TaNb₂Au(001) surface (space group P4/nmm) / r2SCAN / ΔE_ads of undissociated H₂O at the r²SCAN level: -0.33 eV
Ni₆OsPt₈Zn(111) surface (space group I4/mmm) / r2SCAN / ΔE_ads of undissociated H₂O at the r²SCAN level: -0.61 eV
Cu7Ga8Se16 (space group P-4), (100) surface / r2SCAN / ΔE_ads of undissociated H₂O at the r²SCAN level: -0.89 eV
Cu2GaS3 (space group Cc), (010) surface / r2SCAN / ΔE_ads of undissociated H₂O at the r²SCAN level: -0.98 eV
NiPt7 (space group P-43m), (100) surface / r2SCAN / ΔE_ads of undissociated H₂O at the r²SCAN level: -0.42 eV
Ru₄Zn₂SnGe(112) surface (space group P4/mmm) / r2SCAN / ΔE_ads of undissociated H₂O at the r²SCAN level: -0.46 eV
V₃₆Au₁₂C₂₅(0001) surface (space group P31m) / r2SCAN / ΔE_ads of undissociated H₂O at the r²SCAN level: -0.25 eV
Hf₈In₄N₅(0001) surface (space group R3̄m) / r2SCAN / ΔE_ads of undissociated H₂O at the r²SCAN level: -0.26 eV